Calculated properties

| formula | case | theory | remark | favored charge state at E_F = E_V of orthorhombic HfO2 [e] | lowest-formation-energy charge state at the CBM of orthorhombic HfO2 [e] |
|---|---|---|---|---|---|
| an O vacancy near the interface of orthorhombic HfO2(100) on amorphous SiO2 | 4.6 Å into the amorphous SiO2 from interface 2, at a site bonded to 2 Si | HISS | one site in one model; shallow levels aren't counted | 2 | 0.00 |